formula; case; method; remark; result
indium gallium oxide (amorphous, 2 In per 1 Ga); "O atom (neighbours Ga at 1.82 Å (which has 4 O), Ga at 1.93 Å (5 O), In at 2.09 Å (6 O); 2.7 Å from the defect) at an O vacancy holding one H (charge -1; as H on metal; the missing O was bonded to 1 In and 2 Ga; nearest metals Ga at 1.7 Å, Ga at 1.9 Å, In at 1.9 Å, In at 3.2 Å and In at 3.3 Å)"; r2SCAN ΔSCF; "not checked against measurements; a learned potential made the glass; it may ionize in a larger cell; metals trap two of the electrons, and in HSE06 such forms are almost never as stable as charge +1; without the cell's charged background, about 0.2 eV higher per unit of positive charge"; core-level O 1s binding-energy shift (relative to its element's mean in the defect-free film) -0.01 eV
gallium zinc oxide (amorphous, 1 Ga per 2 Zn); O atom (neighbours Ga at 1.84 Å (which has 4 O), Zn at 1.89 Å (4 O), Zn at 1.94 Å (4 O)), non-defective cell, melt-quench realization 5; LAK ΔSCF on r2SCAN geometries; "not checked against measurements; a learned potential made the glass"; core-level O 1s binding-energy shift (relative to its element's mean in the defect-free film) 0.03 eV
indium gallium oxide (amorphous, 1 In per 2 Ga); "O atom (of a hydroxyl; neighbours Ga at 1.94 Å (which has 4 O), Ga at 2.04 Å (6 O), In at 2.46 Å (3 O); H at 0.982 Å; 0.98 Å from the defect) at interstitial H (charge -1; as a hydroxyl; nearest metals Ga at 2.5 Å, Ga at 2.6 Å, In at 2.9 Å, In at 3.1 Å and Ga at 3.3 Å)"; r2SCAN ΔSCF; "a learned potential made the glass; it may ionize in a larger cell; metals trap two of the electrons, and in HSE06 such forms are almost never as stable as charge +1; without the cell's charged background, about 0.2 eV higher per unit of positive charge"; core-level O 1s binding-energy shift (relative to its element's mean in the defect-free film) 1.52 eV
amorphous mixed oxide of indium, gallium and zinc in the atomic proportions 1:2:1; "O atom (of a hydroxyl; neighbours In at 2.15 Å (which has 6 O), In at 2.36 Å (6 O), In at 2.47 Å (6 O); H at 0.972 Å; 0.97 Å from the defect) at interstitial H (charge -1; as a hydroxyl; nearest metals In at 2.7 Å, In at 2.9 Å, Ga at 3.1 Å, Ga at 3.2 Å and In at 3.2 Å)"; HSE06 ΔSCF on r2SCAN geometries; "a learned potential made the glass; metals trap two of the electrons, and in HSE06 such forms are almost never as stable as charge +1; includes a lasting rearrangement of the glass; without the cell's charged background, about 0.2 eV higher per unit of positive charge"; core-level O 1s binding-energy shift (relative to its element's mean in the defect-free film) 1.07 eV
Al₂O₃-covered 4H-SiC(0001); "O atom (bonded to 3 Al at 1.77 to 1.86 Å; 3.1 Å from the defect's centre; 3.0 Å into the amorphous Al2O3 from the interface at the Si face (0001) of 4H-SiC) at an O vacancy (charge +2; 2.9 Å into the amorphous Al2O3 from the interface at the Si face (0001) of 4H-SiC) in a stack"; r2SCAN ΔSCF on HSE06 geometries; "atoms' shifts narrowly missed their lab check; one small model of the interface; includes a wider rearrangement of the stack; atoms move off their sites"; core-level O 1s binding-energy shift (relative to the same atom without the defect) 2.01 eV
hydroxylated (001) face of anatase-phase TiO₂ bearing 4.7 terminal OH groups per square nanometer; "O atom (in C2H7O3Ti; bonded to H and Ti; accepting an H bond from O, donating an H bond to O) of the adsorbed product of the step O-Ti(OMe)3* + H2O → O-Ti(OH)(OMe)2* + MeOH (earlier: Ti(OMe)4 monomer binds at O-H and loses OMe as MeOH), 0.78 nm⁻² coverage"; PBEsol ΔSCF on r2SCAN+rVV10 geometries; "not checked against measurements; the real surface's full reconstruction is left out; the product may have lower forms"; core-level O 1s binding-energy shift (relative to O bonded to 2 H in gaseous H2O) -3.20 eV
gallium zinc oxide (amorphous, 1 Ga per 1 Zn); "O atom (neighbours Ga at 1.93 Å (which has 4 O), Zn at 1.94 Å (4 O), Ga at 2.00 Å (3 O), Zn at 2.07 Å (4 O); 1.7 Å from the defect) at an O vacancy (charge 0; the missing O was bonded to 2 Ga and 1 Zn; nearest metals Ga at 1.4 Å, Zn at 1.8 Å, Ga at 2.0 Å, Zn at 3.1 Å and Zn at 3.2 Å)"; r2SCAN ΔSCF; "not checked against measurements; a learned potential made the glass"; core-level O 1s binding-energy shift (relative to its element's mean in the defect-free film) 0.26 eV
clean AlN(101̄0); "O atom (bonded to H and C; donating an H bond to N) of intact adsorbed hexafluoroacetylacetone (enol), 1.08 nm⁻² coverage"; r2SCAN ΔSCF on r2SCAN+rVV10 geometries; "not checked against measurements; at best metastable, as a reacted form is lower"; "core-level O 1s binding-energy shift (relative to O bonded to H and C in gaseous Hhfac) -3.26 eV; initial-state part of the O 1s shift (relative to O bonded to H and C in gaseous Hhfac) -1.83 eV; final-state (screening) part of the O 1s shift (relative to O bonded to H and C in gaseous Hhfac) -1.43 eV"
monoclinic HfO₂(010) with platinum(111) top and bottom electrodes; "O atom (bonded to 3 Hf at 1.98 to 2.17 Å; 3.7 Å from the defect's centre; 4.4 Å into the monoclinic HfO2(010) from the electrode's outer plane) at C on O's site (1.3 Å outside the electrode's outer plane) in a stack"; PBEsol ΔSCF on r2SCAN geometries; "atoms' shifts narrowly missed their lab check; one small model of the interface; atoms move off their sites; the shift's zero is unsure by a few tenths of an eV"; "core-level O 1s binding-energy shift (relative to the mean line 3 to 5.5 Å from the metal in the monoclinic HfO2(010) without the defect) -0.04 eV; initial-state part of the O 1s shift (relative to the mean line 3 to 5.5 Å from the metal in the monoclinic HfO2(010) without the defect) -0.05 eV; final-state (screening) part of the O 1s shift (relative to the mean line 3 to 5.5 Å from the metal in the monoclinic HfO2(010) without the defect) 0.01 eV"
amorphous InGaZnO4; "O atom (neighbours Ga at 1.84 Å (which has 4 O), Zn at 2.02 Å (4 O), In at 2.11 Å (5 O); 3.22 Å from the defect) at an O vacancy (charge +2; the missing O was bonded to 4 Zn; nearest metals Zn at 2.3 Å, Zn at 2.4 Å, Zn at 2.4 Å, Zn at 3.3 Å and Zn at 3.4 Å)"; HSE06 ΔSCF on r2SCAN geometries; "not checked against measurements; a learned potential made the glass; without the cell's charged background, about 0.2 eV higher per unit of positive charge"; core-level O 1s binding-energy shift (relative to its element's mean in the defect-free film) -0.09 eV
amorphous mixed oxide of indium, gallium and zinc in the atomic proportions 1:4:1; "O atom (neighbours Ga at 1.84 Å (which has 4 O), Ga at 1.89 Å (4 O), Ga at 2.15 Å (3 O); 3.27 Å from the defect) at an O vacancy holding one H (charge -1; as H on metal; the missing O was bonded to 1 In and 2 Ga; nearest metals In at 1.7 Å, Ga at 1.9 Å, Ga at 1.9 Å, Ga at 3.2 Å and Ga at 3.6 Å)"; HSE06 ΔSCF on r2SCAN geometries; "not checked against measurements; a learned potential made the glass; metals trap two of the electrons, and in HSE06 such forms are almost never as stable as charge +1; without the cell's charged background, about 0.2 eV higher per unit of positive charge"; core-level O 1s binding-energy shift (relative to its element's mean in the defect-free film) 0.01 eV
indium zinc oxide (amorphous, 1 In per 2 Zn); O atom (neighbours Zn at 1.97 Å (which has 4 O), Zn at 1.99 Å (4 O), Zn at 2.09 Å (4 O), In at 2.16 Å (5 O)), non-defective cell, melt-quench realization 4; LAK ΔSCF on r2SCAN geometries; "not checked against measurements; a learned potential made the glass"; core-level O 1s binding-energy shift (relative to its element's mean in the defect-free film) 0.15 eV
amorphous mixed oxide of indium, gallium and zinc in the atomic proportions 2:1:2; O atom (neighbours Ga at 1.95 Å (which has 5 O), Zn at 1.96 Å (4 O), Zn at 2.00 Å (4 O), In at 2.10 Å (4 O)), non-defective cell, melt-quench realization 7; HSE06 ΔSCF on r2SCAN geometries; "not checked against measurements; a learned potential made the glass"; core-level O 1s binding-energy shift (relative to its element's mean in the defect-free film) 0.58 eV
indium zinc oxide (amorphous, 1 In per 3 Zn); "O atom (neighbours Zn at 1.90 Å (which has 4 O), Zn at 2.01 Å (4 O), Zn at 2.02 Å (4 O), In at 2.08 Å (5 O); 2.39 Å from the defect) at an O vacancy (charge +2; the missing O was bonded to 2 In and 2 Zn; nearest metals Zn at 2.1 Å, Zn at 2.5 Å, In at 2.5 Å, Zn at 2.9 Å and In at 2.9 Å)"; HSE06 ΔSCF on r2SCAN geometries; "not checked against measurements; a learned potential made the glass; includes a lasting rearrangement of the glass; without the cell's charged background, about 0.2 eV higher per unit of positive charge"; core-level O 1s binding-energy shift (relative to its element's mean in the defect-free film) 0.51 eV
aminated monoclinic HfO2(001), with 3.8 bridging NH2 and 3.8 bridging OH per nm²; "O atom (bonded to H and O; accepting an H bond from N, donating an H bond to O) of intact adsorbed H2O2, coverage 0.95 per nm²"; PBEsol ΔSCF on r2SCAN+rVV10 geometries; "not checked against measurements; the surface is metastable, as it has a lower form; less sure, as electrons probably drifted into a level that the hole pulls down"; core-level O 1s binding-energy shift (relative to O bonded to H and O in gaseous H2O2) -3.32 eV
amorphous In-Ga-Zn oxide (In:Ga:Zn = 3:2:1); "O atom (neighbours Ga at 1.91 Å (which has 4 O), Ga at 2.02 Å (6 O), In at 2.16 Å (4 O), In at 2.29 Å (6 O); 2.45 Å from the defect) at interstitial H (charge -1; as H on metal; nearest metals Ga at 1.7 Å, In at 2.1 Å, In at 2.1 Å, In at 2.9 Å and Ga at 3.2 Å)"; LAK ΔSCF on r2SCAN geometries; "not checked against measurements; a learned potential made the glass; usually not the lowest form at this charge; without the cell's charged background, about 0.2 eV higher per unit of positive charge"; core-level O 1s binding-energy shift (relative to its element's mean in the defect-free film) 0.12 eV